Computed values

Formula, Case, Method, Remark, Result
amorphous InGaZnO4 (cooled at 270 K/ps), "In atom (with a share of the trapped electrons; neighbours O at 2.14, 2.24, 2.25 and 2.48 Å; nearest metal In at 2.86 Å; 1.78 Å from the defect) at an O vacancy holding one H (charge -1; as H on metal; the missing O was bonded to 2 In and 1 Ga; nearest metals In at 1.8 Å, Ga at 2.1 Å, In at 2.4 Å, In at 3.5 Å and Ga at 3.5 Å)", r2SCAN, "such values missed their lab check, which had only other elements; a learned potential made the glass; it may ionize in a larger cell; metals trap two of the electrons, and in HSE06 such forms are almost never as stable as charge +1", ¹¹⁵In quadrupolar coupling constant C_Q 296 MHz; EFG tensor asymmetry 0.72
bare (0001) face of ruthenium, "reaction AlMe3 → AlMe2* + Me* (AlMe3 = trimethylaluminium) at a full inhibitor layer of bis(dimethylamino)dimethylsilane (bound by SiMe2(NMe2)2 → SiC6H17N2* + ½ H2; 1.9 per nm²), less one molecule per cell,, 1.57 nm² cell", r2SCAN+rVV10, an unconfirmed saddle, Bader charge of the reacting Al atom at the transition state 2.12 e; Bader charge of the reacting C atom at the transition state -0.42 e